{"compound": "monoclinic HfO2", "space_group": "P21/c", "system": "In on Hf's site next to In on Hf's site", "method": "DFT (r2SCAN)", "metastable transition level above valence band (0/-1) [eV]": 0.62, "metastable transition level above valence band (-1/-2) [eV]": 0.27}
{"compound": "Ba3Sn2O7", "space_group": "I4/mmm", "system": "interstitial O", "method": "r2SCAN with HSE06 band edges", "remark": "further charges may be stable", "transition level above valence band (+1/0) [eV]": 0.99, "transition level below conduction band (+1/0) [eV]": 2.55, "transition level above valence band (0/-2) [eV]": 2.78, "transition level below conduction band (0/-2) [eV]": 0.76}
{"compound": "SrSb2F10", "space_group": "Cc", "method": "r2SCAN+rVV10", "formation energy [eV/atom]": -2.95}
{"compound": "Sc6WO12", "space_group": "R-3", "system": "F_O, site 18f at 0.02 0.22 0.39, in the growth that favours it most", "method": "r2SCAN with HSE06 band edges", "remark": "further charges may be stable", "formation energy with Fermi level at valence band top (charge +1) [eV]": -3.09}
{"compound": "zirconium oxide", "space_group": "P42/nmc", "system": "Li_i", "method": "r2SCAN with HSE06 band edges", "remark": "further charges may be stable", "zero phonon line (hole capture at charge 0) [eV]": 5.48, "relaxation energy (hole capture at charge 0) [eV]": 0.86, "mean phonon energy (hole capture at charge 0) [meV]": 70, "lower bound on the Huang Rhys factor (hole capture at charge 0)": 12.4, "classical barrier to nonradiative capture (hole capture at charge 0) [eV]": 6.18, "emission peak if radiative (hole capture at charge 0) [eV]": 4.61}
{"compound": "cubic Hf3N4", "space_group": "I-43d", "system": "V on Hf's site", "method": "r2SCAN with HSE06 band edges", "unpaired electrons (charge +1)": 0.00, "unpaired electrons (charge 0)": 1, "unpaired electrons (charge -1)": 2, "unpaired electrons (charge -2)": 3}
{"compound": "Ba3Cu2Ag4", "space_group": "C2/m", "system": "(010) surface, Ba3Cu2Ag4 termination above Ba3Cu2Ag4", "method": "DFT (r2SCAN)", "tensile surface stress averaged over directions [N/m]": 0.3}
{"compound": "Ba2YFe3O8", "space_group": "P4/mmm", "system": "barium–yttrium anti-site defect pair, charge: 0", "method": "r2SCAN+U", "energy to exchange two nearby atoms [eV]": 1.61}
{"compound": "L12 ScAl3", "space_group": "Pm-3m", "system": "dilute Ru solute", "method": "DFT (r2SCAN)", "remark": "it replaces Al", "heat of solution at saturation [eV]": 0.78, "change of volume [Å³ per solute atom]": -2.7}
{"compound": "monoclinic aluminium niobate", "system": "Si_Al, in the growth that favours it most", "method": "r2SCAN with HSE06 band edges", "remark": "further charges may be stable", "formation energy with Fermi level at valence band top (charge +1) [eV]": -3.10, "formation energy with Fermi level at valence band top (charge 0) [eV]": 1.30}
{"compound": "SnGeS3", "space_group": "P21/c", "system": "(110) surface, ending in Sn over S", "method": "r2SCAN+rVV10", "surface energy [J/m2]": 0.23}
{"compound": "ordered Mg0.875Cd0.0625Zn0.0625O", "space_group": "Pmmm", "system": "(010) surface, Mg4O4 termination above Mg3ZnO4, from the bulk band edges", "method": "hybrid DFT (HSE06)", "electron affinity [eV]": 0.59}
{"compound": "α-Al2O3", "space_group": "R-3c", "system": "Zn on Al's site next to a vacancy of Al", "method": "hybrid DFT (HSE06)", "remark": "Zn_Al–v_Al(+2) can rearrange into a lower defect; Zn_Al–v_Al can rearrange into a lower defect; another spin is within 0.1 eV", "net spin moment (charge +2) [μB]": 6}
{"compound": "SrEr2S4", "space_group": "Pnma", "system": "(001) surface, ending in S over S and Sr, from the bulk band edges", "method": "hybrid DFT (HSE06)", "remark": "4f levels left out", "ionization energy [eV]": 6.37}
{"compound": "La3Ni3Zn", "space_group": "Cmcm", "system": "neutral Va_Ni, site 8f at 0 0.43 0.58, Ni-rich", "method": "DFT (r2SCAN)", "formation energy [eV]": 0.88}
{"compound": "MgPtAu2O4", "space_group": "P2/m", "system": "(11-1) surface, 2 O termination above MgPtAu2, from the bulk band edges", "method": "DFT (r2SCAN)", "ionization energy [eV]": 5.18}